DFT results

optB88-vdW//r²SCAN+rVV10 gives the reaction [C5H6O2]H* + HfCpCl3 → [C5H6O2]Hf(C5H5)Cl2* + HCl (HfCpCl3 = trichloro(cyclopentadienyl)hafnium) at a full inhibitor layer of acetylacetone (enol) (bound by Hacac → C5H7O2* + ½ H2; 2.5 per nm²) on Ru(0001) (clean surface) (1.57 nm² cell) (remark: not checked against measurements) a reaction energy including product desorption, relative to the separated reactants of 0.15 eV.

RPBE//rev-vdW-DF2 predicts that the reaction Al(N(CH3)2)(CH3)2* → Al(N(CH3)2)(CH3)* + CH3* on Al-terminated Al3Ta(110) (remark: an earlier saddle may be higher; no saddle was found on the path; the top lies below the separated reactants or products) has an E_max(proposed path) − E(adsorbed reactant) of -0.10 eV and an apparent barrier along the proposed path, referenced to the gas-phase reactant of -0.79 eV.

r²SCAN+rVV10 predicts that the reaction O-SiMe2(NMe2)* + O3 → O-SiMe(NMe2)(CH2-OOOH)* (oxidant's insertion; following O-H* + SiMe2(NMe2)2 → O-SiMe2(NMe2)* + HNMe2; the grafted Si is bonded to one O of the surface) on α-cristobalite SiO2(101) with single silanols (one OH per surface Si) at 4.9 per nm² (1.63 nm² cell) (remark: not checked against measurements; one determinant describes ozone poorly) has an apparent barrier referenced to separated reactants of 0.42 eV and an activation energy of the reverse reaction of 2.14 eV.

GGA-PBEsol gives the band of the antisymmetric C-H stretch of CH3 bonded to C (mixed with the antisymmetric C-H stretch of CH2 bonded to C and S; the lower in wavenumber of 2 such; one mode per cell) at the reacting site after the step EtSH → SEt* + H* (EtSH dissociates at a bond to H) on bare copper (111) substrate (0.9 nm² cell) (remark: such values missed their lab check in r2SCAN+rVV10; the product may have lower forms) an ω_harm of 2989 cm⁻¹.

HSE06-D3//r²SCAN+rVV10 predicts that NO adsorbed on fluorinated monoclinic ZrO2(-111), with 18.0 F per nm² (coverage 0.75 per nm², intact) (remark: not checked against measurements; the surface is metastable, as it has a lower form) has an Ead (negative values indicate attraction to the surface) of -0.35 eV.

r²SCAN+rVV10 predicts that a surface N atom (bonded to 2 Si, and to C of the adsorbate; 0.3 Å below the adsorbate-free surface's top heavy atom; one of 2 alike) beside reacted acetylacetone (enol) (split into C5H7O2 (on N and Si) and H (on N)) on clean β-Si3N4(0001) surface (coverage 0.67 per nm²) (remark: the surface is metastable, as it has a lower form; other products may be lower) has a min. N-Si bond distance of 1.70 Å, a d_max(N–Si) of 1.71 Å and a nitrogen–carbon bond distance to the adsorbate of 1.49 Å.

optB88-vdW//rev-vdW-DF2 gives SiCl2 adsorbed on C49 TiSi2(021) with Si termination (a < c < b setting) (remark: the same calculation in rev-vdW-DF2 missed its lab check on binding energies) a harmonic Gibbs free energy of adsorption at 10 Pa and 200 °C of -0.77 eV, a harmonic Gibbs free energy of adsorption at 10 Pa and 300 °C of -0.52 eV and a harmonic Gibbs free energy of adsorption at 10 Pa and 400 °C of -0.26 eV.

rev-vdW-DF2 predicts that substitutional Sb at a site 4.6 Å below the Nb(110) surface has a Sb z-coordinate relative to the top atoms of the clean slab (positive towards vacuum) of -4.54 Å, a deviation of the antimony atom from the regular lattice position of 0.03 Å, a shortest Sb–Nb distance of 2.91 Å, a net charge on antimony (Bader partitioning) of -0.85 e and a largest shift in a host atom's position of 0.11 Å.

transition-state theory on r²SCAN+rVV10 (no better than guessing on published processes) gives the initial uptake of MoCl5 after the inhibitor trimethoxy(propyl)silane (100 Pa; a layer with a one-molecule gap in each cell wherever it stays) on bare Ru(0001) vs. a-SiO2 (4.1 OH/nm²) (precursor at 10 Pa) (remark: this method missed its lab check on sticking probabilities; first steps on ideal surfaces, not a film's selectivity; one patch of a glass that a learned potential made; the slab has a lower form; this approach missed its lab check on selectivity; uptake on Ru(0001) may be too high; uptake on SiO2 may be too low) a log10 of the uptake selectivity for Ru(0001) over SiO2 (ratio of rates) at 250 °C of 1.0, a log10 of the uptake selectivity for Ru(0001) over SiO2 (ratio of rates) at 400 °C of 1.8 and a log10 of the uptake selectivity for Ru(0001) over SiO2 (ratio of rates) at 550 °C of 2.2.

LAK ΔSCF on r²SCAN geometries predicts that an O atom (bonded to 1 Si at 1.60 Å and 1 Ti at 1.88 Å with an angle of 142°; 1.9 Å into the amorphous SiO2 from the electrode's outer plane) in a stack of a-SiO2 between two TiN(001) contacts (1.7 extra O/nm²) (remark: atoms' shifts narrowly missed their lab check; one small model of the interface; the shift's zero is unsure by a few tenths of an eV) has an O 1s core-electron binding energy shift (ΔCEBE), zeroed at the mean for amorphous SiO2 lying 3 to 5.5 Å from the metal of -2.25 eV.

r²SCAN+rVV10 gives the etch step *AlBr + *Br → AlBr2(g) (the Al is an adatom, and takes Br from the terrace) on Br-covered RuAl(110) (4.0 Br/nm² on the terrace) (1.00 nm² cell) (remark: other bonds change too; r2SCAN+rVV10's magnetism here may be an artefact; the open-shell product is less sure) a zero-point vibrational energy correction to the reaction energy, final state the separated products of -0.05 eV.

PBEsol on r²SCAN geometries predicts that the intrinsic stacking fault (ISF) on (111) in ZnSe (No. 216) (under 2% compressive biaxial strain in the plane) has a potential energy offset for electrons across the fault, cation-face side minus anion-face side of -0.006 eV.

r²SCAN+rVV10 predicts that a free-standing (110) film of 5 cation layers cut from zinc blende (F-43m) GaN (indexed on a 4.5 × 4.5 × 4.5 Å cell, bare) (remark: this method missed its lab check) has a deviation of the cation interplanar spacing d_1,2 from its bulk value (planes indexed from the surface, averaged over the two film surfaces) of -15.2 % and a deviation of the cation interplanar spacing d_2,3 from its bulk value (planes indexed from the surface, averaged over the two film surfaces) of 2.6 %.

a collision-limit estimate on ωB97M-V//PBE0-D3(BJ) with Lindemann falloff predicts that the gas-phase reaction CF3C(O)CCOH → CF3C(O)CCO + H (remark: not checked against measurements) has an upper-limit log10 k (k in s⁻¹) at 300 °C with 100 Pa of N2 as bath gas of -9.6.

scalar-relativistic MP2 gives the Fe–Cd pair (neutral atoms, isolated) (lowest electronic state found, relative to the separate atoms) (remark: not checked against measurements; far from CCSD(T), as second order isn't enough) a pair potential V(r) at r = 1.5 Å of 16.94 eV.

rev-vdW-DF2 gives the reaction Al(CH3CH(CH2)CH3)(CH3CH(CH3)O)* → Al(CH3CH(CH2)CH3)* + CH3CH(CH3)O* on Al-terminated Al3Ti(110) (remark: this method missed its lab check; the saddle has no imaginary mode on a rigid slab) a forward activation barrier from the adsorbed reactant of 0.74 eV.

DD-PBE0 on HSE06 geometries predicts that the C_{O}–Vac_{O} complex in ferroelectric orthorhombic HfO2 (charge -1, spin 1/2, on the O site with 3 Hf at a mean 2.10 Å and the O site with 4 Hf at a mean 2.18 Å, about C1 symmetry, nucleus: Hf with 5 O at 2.09 to 2.22 Å and 1 C at 2.10 Å, 3.91 Å from the atom with the most spin) (remark: hardly checked against measurements for such a metal; this charge is never the stable one; the electron may be partly the host's own; the orbital term is left out, and may be large; the isotropic part lacks core polarization) has a ¹⁷⁷Hf Fermi contact hyperfine interaction of 23.4 MHz and a ¹⁷⁷Hf dipolar HFC A_dip (A∥ = A_iso + 2A_dip) of 5.59 MHz.

optB86b-vdW gives AbA/BcB/CaC/AbA/BcB-stacked 5L MoS2 (sites lettered from the bottom, anions in capitals) (remark: not checked against measurements) a vertical distance between the adjacent surface atomic planes of layers 1 and 2, counted from the bottom of 3.036 Å, a vertical distance between the adjacent surface atomic planes of layers 2 and 3, counted from the bottom of 3.034 Å, a vertical distance between the adjacent surface atomic planes of layers 3 and 4, counted from the bottom of 3.034 Å and a vertical distance between the adjacent surface atomic planes of layers 4 and 5, counted from the bottom of 3.036 Å.

RPBE predicts that LiTaO3 (R3c) (LiNbO3-type structure, in uniaxial strain normal to (11-20), lateral lattice held) (remark: not checked against measurements) has an ideal strength with lateral strains fixed at zero (first peak in true stress) of 7.49 GPa and an engineering strain corresponding to the ideal tensile strength of 10.7 %.

PBE0-D3(BJ)//ωB97X-D3(BJ) predicts that the gas-phase reaction e + VCl → Cl⁺ + V + 2e (remark: not checked against measurements; a ground state's spin is unsure) has a thermodynamic threshold energy at 0 K of 17.65 eV.

r²SCAN predicts that an O atom (bonded to 1 In, 1 Ga and 2 Zn; 2.85 Å from the defect) at interstitial H (charge -1; as H on metal; nearest metals Zn at 1.8 Å, In at 1.8 Å, Zn at 3.0 Å, Ga at 3.0 Å and In at 3.0 Å) in amorphous In-Ga-Zn oxide (In:Ga:Zn = 2:1:2) (remark: such values missed their lab check; a learned potential made the glass; usually not the lowest form at this charge; includes a lasting rearrangement of the glass) has a nuclear quadrupole coupling constant C_Q of ¹⁷O of -1.42 MHz and a quadrupolar asymmetry of 0.39.

r²SCAN gives a Ga atom (bonded to 4 O; 3.25 Å from the defect) at interstitial H (charge -1; as a hydroxyl; nearest metals Ga at 2.4 Å, In at 2.7 Å, In at 2.8 Å, In at 2.8 Å and In at 3.2 Å) in amorphous In-Ga oxide (In:Ga = 2:1) (remark: not checked against measurements; a learned potential made the glass; it may ionize in a larger cell; metals trap two of the electrons, and in HSE06 such forms are almost never as stable as charge +1; without the cell's charged background, about 0.2 eV higher per unit of positive charge; with the core hole its sign may differ) an initial-state Ga 1s core-level shift (CLS) from the mean Ga binding energy in the defect-free film of 0.37 eV and an initial-state contribution to the Ga 1s binding energy shift, referenced to the same atom with no defect present of 0.29 eV.

optB88-vdW//rev-vdW-DF2 gives the reaction Mo(PF3)6* → Mo(PF3)5* + PF3* on Si-terminated tetragonal MoSi2(112) precovered with 15.7 Si per nm² (1.65 nm² cell) (remark: the same calculation in rev-vdW-DF2 missed its lab check on clean surfaces' barriers; the surface itself rearranges; the layer rearranges into a lower form than its reference; the search may have missed a lower arrangement of the layer; the layer is metastable; the clean surface's cell may differ in width) a ΔETS relative to the clean surface (gas-phase reference for both) of -1.14 eV.

HSE06 on r²SCAN geometries gives a Ga atom (bonded to 5 O; 3.95 Å from the defect) at interstitial H (charge -1; as a hydroxyl; nearest metals Ga at 2.4 Å, Ga at 2.7 Å, Ga at 2.8 Å, Ga at 2.9 Å and Ga at 3.1 Å) in amorphous Ga2O3 (remark: such values missed their lab check; a learned potential made the glass; metals trap two of the electrons, and in HSE06 such forms are almost never as stable as charge +1) a ⁷¹Ga quadrupolar coupling constant C_Q of -17.4 MHz.

PBE0-D3(BJ)//ωB97X-D3(BJ) gives H⁻ production by DEA to gas-phase SrH2 with SrH as the neutral fragment (remark: not checked against measurements) a thermodynamic threshold energy at 0 K of 1.68 eV.

rev-vdW-DF2//r²SCAN+rVV10 gives the reaction MoO2Cl2 → MoO2Cl* + Cl* at a full inhibitor layer of hexamethyldisilazane (bound by SiMe3(NHSiMe3) → SiC3H10N* + SiC3H9*; 1.3 per nm²), less one molecule per cell, on Mo(110) (clean surface) (1.54 nm² cell) (remark: not checked against measurements) an energy of the adsorbed products relative to the separated reactants of -5.09 eV.

ωB97M-V//ωB97X-D3(BJ) predicts that the gas-phase dissociative electron attachment e⁻ + HfF4(OMe2) → HfF3(OMe2)⁻ + F (remark: not checked against measurements) has a thermodynamic threshold energy at 0 K of 6.44 eV.

r²SCAN-D4/SMD//B3LYP-D4 with no outer waters predicts that the aqueous conversion of [MoO3(H2SiO4)]²⁻ (tetrahedral, singlet, ligand bound by 1 O, protonated at O ×2) to [MoO3(H3SiO4)(OH)]²⁻ (trigonal bipyramidal, singlet, ligand bound by 1 O, protonated at O ×3) (balanced by liquid water; ligand, in any protonation state: silicate) (remark: not checked against measurements) has a ΔG⦵ at 25 °C of 3.4 kJ mol⁻¹.

B2GP-PLYP-D3(BJ)//ωB97X-D3(BJ) gives e + La(SiH3)Cl2 → SiH3 + LaCl2+ + 2e (dissociative ionization, gas phase) (remark: not checked against measurements) a thermodynamic threshold energy at 0 K of 8.27 eV.

PBE0-D3(BJ) predicts that the gas-phase reaction WHCl3 → WCl2 + HCl has a magnitude of the imaginary vibrational frequency at the first-order saddle point of 450 cm⁻¹, an internuclear distance of the partially broken W-H bond in the activated complex of 2.548 Å, an internuclear distance of the partially broken W-Cl bond in the activated complex of 2.573 Å and an internuclear distance of the partially formed Cl-H bond in the activated complex of 1.310 Å.

ωB97M-V//PBE0-D3(BJ) predicts that gaseous SiF3 has a ground-state spin multiplicity of 2.

HSE gives wurtzite-structure ZnO containing 4.17 at.% lithium and 4.17 at.% scandium relative to total cations (stress-free, one quasi-random Zn44Li2Sc2O48 cell, single domain) (remark: not checked against measurements) a stiffness coefficient C11 of 202 GPa, a stiffness coefficient C12 of 114 GPa, a stiffness coefficient C13 of 99 GPa, a stiffness coefficient C33 of 198 GPa and a stiffness coefficient C44 of 42 GPa.